When CsMgAgTe2 (I-4m2) is calculated with PET-OMat-S (machine-learned potential) (remark: without LO-TO splitting), the top zone-centre optical mode is 240 1/cm. We ran MACE-MPA-0 (machine-learned potential) on CoPt4Ni (P4/mmm) (remark: without LO-TO splitting) and found that its top zone-centre optical mode is 228 1/cm. We ran PBEsol on BaSnHgO2Cl2 (Cm) (lattice fixed to that of SnPbHgO2Cl2) (remark: without LO-TO splitting) and found that its top zone-centre optical mode is 559 1/cm. We ran LDA on Ge2Y2S5 (P-3m1) (on the lattice of Ge2Bi2S5) (remark: without LO-TO splitting) and found that its top zone-centre optical mode is 309 1/cm. When GaAlS3 (Cc) is calculated with PET-OMat-S (machine-learned potential) (remark: without LO-TO splitting), the top zone-centre optical mode is 487 1/cm. When Sr2AlO3H (I4mm) (at 3 GPa) is calculated with PBEsol (remark: without LO-TO splitting), the top zone-centre optical mode is 967 1/cm. When Ti3Ni (P4/mmm) is calculated with MACE-MPA-0 (machine-learned potential) (remark: without LO-TO splitting), the top zone-centre optical mode is 259 1/cm. When K2CdSnS4 (C2) is calculated with r2SCAN+D3(BJ)-ATM (remark: without LO-TO splitting), the top zone-centre optical mode is 356 1/cm.